DFT results

r²SCAN gives a Sc_Mg-Na_Mg pair in rock-salt magnesium oxide (defect charge of 0) (remark: such values missed their lab check, which had only other elements) an initial-state E_B(defective) − E_B(pristine) for Mg 2p, averaged over 3 atoms 3.9 Å from the defect center of -0.08 eV and a Mg 2p XPS binding energy shift from the pristine host (initial-state approximation, one atom 4.4 Å away from the defect center) of -0.10 eV.